DFT results

formula, space group, system, method, average DOS within approximately ±0.2 eV of the Fermi level [states/eV per atom]
(0 1 0)-oriented Ba2AuN2 surface, C2/c, 6.4 Å thick film, r²SCAN, 0.671